Calculated properties

When chalcopyrite SnMgAs2 (I-42d) (temperature: 600 K) is calculated with r2SCAN+rVV10, the grain-interior phonon thermal conductivity parallel to a at 100 nm grain size is 2.8 W m-1 K-1, the intragrain lattice thermal conductivity along b for a grain size of 100 nm is 2.8 W m-1 K-1 and the phonon thermal conductivity in the c direction inside one 100 nm grain is 2.9 W m-1 K-1.
When GaDy3O6 (Cmc2_1) (temperature: 600 K) is calculated with DFT-r2SCAN, the grain-interior phonon thermal conductivity parallel to a at 100 nm grain size is 2.2 W m-1 K-1, the intragrain lattice thermal conductivity along b for a grain size of 100 nm is 2.0 W m-1 K-1 and the phonon thermal conductivity in the c direction inside one 100 nm grain is 2.7 W m-1 K-1.
We ran r2SCAN+rVV10 on MgCaBaSbAs (Cmc2_1) (temperature: 600 K) and found that its grain-interior phonon thermal conductivity parallel to a at 100 nm grain size is 1.0 W m-1 K-1, its intragrain lattice thermal conductivity along b for a grain size of 100 nm is 0.65 W m-1 K-1 and its phonon thermal conductivity in the c direction inside one 100 nm grain is 0.95 W m-1 K-1.
When Na4HgAs2 (R-3m) (at 300 K) is calculated with r2SCAN+rVV10, the grain-interior phonon thermal conductivity parallel to a at 100 nm grain size is 1.5 W m-1 K-1, the intragrain lattice thermal conductivity along b for a grain size of 100 nm is 1.5 W m-1 K-1 and the phonon thermal conductivity in the c direction inside one 100 nm grain is 1.2 W m-1 K-1.
We ran DFT-r2SCAN on La2Sr2O5 (Cmce) (temperature: 300 K) and found that its grain-interior phonon thermal conductivity parallel to a at 100 nm grain size is 1.9 W m-1 K-1, its intragrain lattice thermal conductivity along b for a grain size of 100 nm is 1.7 W m-1 K-1 and its phonon thermal conductivity in the c direction inside one 100 nm grain is 2.0 W m-1 K-1.
When AlSiAsS (P3m1) (at 300 K) is calculated with r2SCAN+rVV10, the grain-interior phonon thermal conductivity parallel to a at 100 nm grain size is 19 W m-1 K-1, the intragrain lattice thermal conductivity along b for a grain size of 100 nm is 19 W m-1 K-1 and the phonon thermal conductivity in the c direction inside one 100 nm grain is 1.1 W m-1 K-1.
We ran DFT-r2SCAN on SmSF (P4/nmm) (at 300 K) and found that its grain-interior phonon thermal conductivity parallel to a at 100 nm grain size is 4.1 W m-1 K-1, its intragrain lattice thermal conductivity along b for a grain size of 100 nm is 4.1 W m-1 K-1 and its phonon thermal conductivity in the c direction inside one 100 nm grain is 3.3 W m-1 K-1.
When MnB2O4 (C2/c) (temperature: 600 K) is calculated with r2SCAN+U, the grain-interior phonon thermal conductivity parallel to a at 100 nm grain size is 3.1 W m-1 K-1, the intragrain lattice thermal conductivity along b for a grain size of 100 nm is 5.4 W m-1 K-1 and the phonon thermal conductivity in the c direction inside one 100 nm grain is 7.4 W m-1 K-1.
We ran DFT-r2SCAN on HgZn3O4 (Pmn21) (at 300 K) and found that its grain-interior phonon thermal conductivity parallel to a at 100 nm grain size is 3.4 W m-1 K-1, its intragrain lattice thermal conductivity along b for a grain size of 100 nm is 2.5 W m-1 K-1 and its phonon thermal conductivity in the c direction inside one 100 nm grain is 3.8 W m-1 K-1.
We ran r2SCAN+U on monoclinic FeAsO4 (P2_1/c) (temperature: 600 K) and found that its grain-interior phonon thermal conductivity parallel to a at 100 nm grain size is 2.0 W m-1 K-1, its intragrain lattice thermal conductivity along b for a grain size of 100 nm is 1.8 W m-1 K-1 and its phonon thermal conductivity in the c direction inside one 100 nm grain is 2.5 W m-1 K-1.
We ran r2SCAN+U on CoNiGeO4 (Imma) (temperature: 300 K) and found that its grain-interior phonon thermal conductivity parallel to a at 100 nm grain size is 13 W m-1 K-1, its intragrain lattice thermal conductivity along b for a grain size of 100 nm is 14 W m-1 K-1 and its phonon thermal conductivity in the c direction inside one 100 nm grain is 13 W m-1 K-1.
When Na2Ni(SeO4)2·2H2O (P-1) (temperature: 300 K) is calculated with r2SCAN+U, the grain-interior phonon thermal conductivity parallel to a at 100 nm grain size is 2.4 W m-1 K-1, the intragrain lattice thermal conductivity along b for a grain size of 100 nm is 1.8 W m-1 K-1 and the phonon thermal conductivity in the c direction inside one 100 nm grain is 1.3 W m-1 K-1.